DFT results

| Crystal | System | Method | Remark | Result |
|---|---|---|---|---|
| amorphous Si3N4 with 4.3 NH2 and 4.3 NH per nm² | reaction N-H* + Hf(OiPr)4 → N-Hf(OiPr)3* + iPrOH (Hf(OiPr)4 = tetraisopropoxohafnium) at a full inhibitor layer of acetic acid (bound by AcOH + NH2* → C2H3O2* + NH3; 4.3 per nm²), 1.16 nm² cell, gas at 10 Pa | transition-state theory on ωB97M-V//r2SCAN+rVV10 | not checked against measurements; crowded by its periodic images; its edge-sharing tetrahedra may be unusually reactive; one patch of a glass that a learned potential made; the slab has a lower form; with estimated vibrations | log10 of the net rate per site in s⁻¹, ignoring competing reactions (150 °C) -10.9; log10 of the net rate per site in s⁻¹, ignoring competing reactions (250 °C) -10.1; log10 of the net rate per site in s⁻¹, ignoring competing reactions (350 °C) -9.6 |
| clean Ru(0001) | reaction PhPO3H2 → C6H6O3P* + H* (by O-H scission; PhPO3H2 = phenylphosphonic acid), 1.01 nm² supercell, gas pressure 10 Pa | transition-state theory on rev-vdW-DF2//r2SCAN+rVV10 | this method missed its lab check on sticking probabilities | log10 of the net rate per site in s⁻¹, ignoring competing reactions (150 °C) 4.3; log10 of the net rate per site in s⁻¹, ignoring competing reactions (250 °C) 4.3; log10 of the net rate per site in s⁻¹, ignoring competing reactions (350 °C) 4.2; log10 of the net rate per site in s⁻¹, ignoring competing reactions (450 °C) 4.2 |